Calculations on the reaction AlH(CH3)2* → AlH(CH3)* + CH3* on Al-terminated γ-TiAl(110) precovered with 3.7 CH3CH(CH3)O per nm² (1.37 nm² cell) with RPBE//rev-vdW-DF2 (remark: an adsorbed state may be short-lived; the layer rearranges into a higher form than its reference, and a lower one may exist; the search may have missed a lower arrangement of the layer; the barrier may be far too high, as the top wasn't joined to the reactant; no saddle, as the path falls straight to the products; further bonds break past the saddle) yield an energy barrier of the proposed pathway from the adsorbed reactant of 1.02 eV. Calculations on the reaction Zr(MeCp)(CH3)* → Zr(CH3)* + (MeCp)* on Si-terminated ZrSi2(021) (axes c < a < b) with optB88-vdW//rev-vdW-DF2 (remark: the same calculation in rev-vdW-DF2 missed its lab check; no saddle was found on the path) yield an energy barrier of the proposed pathway from the adsorbed reactant of 1.76 eV. Calculations on the reaction Al(CH3CH(CH2)CH3)2Cl* → Al(CH3CH(CH2)CH3)Cl* + CH3CH(CH2)CH3* on Al/Cu-terminated η2-CuAl(001) (axes b < c < a) with RPBE//rev-vdW-DF2 (remark: no saddle was found on the path; the top lies below the separated reactants or products) yield an energy barrier of the proposed pathway from the adsorbed reactant of -0.05 eV and a peak energy of the proposed reaction pathway with respect to the gaseous reactant of -0.38 eV. Calculations on the reaction Ir(CH2CHCH2)(CO)3* → Ir(CO)3* + CH2CHCH2* on Ir(111) precovered with 5.6 NH per nm² (1.61 nm² cell) with optB88-vdW//rev-vdW-DF2 (remark: the same calculation in rev-vdW-DF2 missed its lab check on clean surfaces' barriers; a bond is so stretched that an adsorbate may be little more than its pieces; a ligand is bound by another atom than usual; the layer rearranges into a higher form than its reference, and a lower one may exist; an adsorbed state may be short-lived; the layer has a lower arrangement that the search missed; the barrier may be far too high, as the path may not begin at the reactant's lowest pose; the search may have missed a lower arrangement of the layer; the barrier may be far too high, as the top wasn't joined to the reactant; no saddle, as the path falls straight to the products) yield an energy barrier of the proposed pathway from the adsorbed reactant of 1.00 eV. With r²SCAN+rVV10//rev-vdW-DF2, we obtain for the reaction Al(CH3)2Cl* → Al(CH3)Cl* + CH3* on Al-terminated D023-ZrAl3(110) (remark: the same calculation in rev-vdW-DF2 missed its lab check; no saddle, as the path falls straight to the products; the top lies below the separated reactants or products) an energy barrier of the proposed pathway from the adsorbed reactant of -0.03 eV and a peak energy of the proposed reaction pathway with respect to the gaseous reactant of -1.65 eV. Calculations on loss of one Cl atom from adsorbed SiHCl₂ to the surface, forming SiHCl* and Cl*, on Si-terminated MoSi₂(112) in the tetragonal phase with optB88-vdW//rev-vdW-DF2 (remark: the same calculation in rev-vdW-DF2 missed its lab check; no saddle, as the path falls straight to the products) yield an energy barrier of the proposed pathway from the adsorbed reactant of 0.34 eV. Calculations on the reaction Ni(iPr-amd)2* → Ni(iPr-amd)* + iPr-amd* on Ni/Si-terminated NiSi(111) (iPr-amd: N,N'-diisopropylacetamidinate) with rev-vdW-DF2 (remark: this method missed its lab check; the surface itself rearranges; no saddle was found on the path) yield an energy barrier of the proposed pathway from the adsorbed reactant of 0.74 eV and a peak energy of the proposed reaction pathway with respect to the gaseous reactant of -2.82 eV. Calculations on the reaction SiH3N(CH3)2* → SiH2N(CH3)2* + H* on Si-terminated NbSi2(10-12) precovered with 3.9 N(CH3)2 per nm² (1.53 nm² cell) with RPBE//rev-vdW-DF2 (remark: an adsorbed state may be short-lived; the layer rearranges into a higher form than its reference, and a lower one may exist; getting through the layer probably has a higher barrier; no saddle, as the path falls straight to the products; the reactant is unbound in this method, so this means little) yield an energy barrier of the proposed pathway from the adsorbed reactant of 1.01 eV. Calculations on the dissociation of adsorbed Mo(N(CH₃)₂)4 into adsorbed Mo(N(CH₃)₂)3 and N(CH₃)₂ on Si-terminated Mo₅Si₃(110) with optB88-vdW//rev-vdW-DF2 (remark: the same calculation in rev-vdW-DF2 missed its lab check; the barrier may be far too high, as the top wasn't joined to the reactant; no saddle, as the path falls straight to the products) yield an energy barrier of the proposed pathway from the adsorbed reactant of 0.32 eV and a peak energy of the proposed reaction pathway with respect to the gaseous reactant of -2.26 eV. With rev-vdW-DF2, we obtain for Ru(dmbd)(CO)₃* → Ru(CO)₃* + dmbd* on Ru(101̄5) + 5.9 CO/nm² (1.69 nm² cell, dmbd: 2,3-dimethylbutadiene) (remark: this method missed its lab check on clean surfaces' barriers; no saddle was found on the path) an energy barrier of the proposed pathway from the adsorbed reactant of 1.11 eV. With RPBE//rev-vdW-DF2, we obtain for the decomposition of chemisorbed or physisorbed CH₃CCH₂ to surface-bound CH₃CCH and H on Si/Ti-terminated Ti₅Si₃(0001) (remark: the program warned about an electronic state; no saddle, as the path falls straight to the products; the top lies below the separated reactants or products) an energy barrier of the proposed pathway from the adsorbed reactant of -0.02 eV. Calculations on Hf(NH₂)F₃(ad) → Hf(HF)(NH)F₂(ad) on HfN(100) (Hf/N-terminated) with r²SCAN+rVV10//rev-vdW-DF2 (remark: the same calculation in rev-vdW-DF2 missed its lab check; probably too high; no saddle, and the path may rise further) yield an energy barrier of the proposed pathway from the adsorbed reactant of 3.13 eV. Calculations on Al(CH₃)₃* → Al(CH₃)₂* + CH₃* over IrAl(110) terminated by Al and Ir, CH₂CHCH₂ precoverage 2.9 nm⁻² (1.02 nm² surface supercell) with r²SCAN+rVV10//rev-vdW-DF2 (remark: the same calculation in rev-vdW-DF2 missed its lab check on clean surfaces' barriers; a bond is so stretched that an adsorbate may be little more than its pieces; an adsorbed state may be short-lived; it may split as it lands; no saddle, as the path falls straight to the products) yield an energy barrier of the proposed pathway from the adsorbed reactant of 0.12 eV. With optB88-vdW//rev-vdW-DF2, we obtain for the dissociation of adsorbed MoOCl₃ into adsorbed MoOCl₂ and Cl on Mo(321) (remark: the same calculation in rev-vdW-DF2 missed its lab check; it probably has a faster way to split; no saddle, as the path falls straight to the products) an energy barrier of the proposed pathway from the adsorbed reactant of 0.06 eV. With r²SCAN+rVV10//rev-vdW-DF2, we obtain for SiH₂I₂* dissociation to SiH₂I* and I* on CH₃CH(CH₃)O-precovered (4.4 nm⁻²), Si-terminated C54-TiSi₂(111) (1.36 nm² surface supercell) (remark: the same calculation in rev-vdW-DF2 missed its lab check on clean surfaces' barriers; the surface itself rearranges; the layer rearranges into a lower form than its reference; an adsorbed state may be short-lived; the layer has a lower arrangement that the search missed; counts from the reactant's rearranged layer; the top may be too high, as its layer is in a higher form than the reactant's; the search may have missed a lower arrangement of the layer; getting through the layer probably has a higher barrier; no saddle, and the path may rise further) an energy barrier of the proposed pathway from the adsorbed reactant of 1.29 eV. Calculations on the reaction SiHF3* → SiF3* + H* on Rh(100) with r²SCAN+rVV10//rev-vdW-DF2 (remark: the same calculation in rev-vdW-DF2 missed its lab check; it probably has a faster way to split; no saddle was found on the path) yield an energy barrier of the proposed pathway from the adsorbed reactant of 0.09 eV and a peak energy of the proposed reaction pathway with respect to the gaseous reactant of -0.24 eV.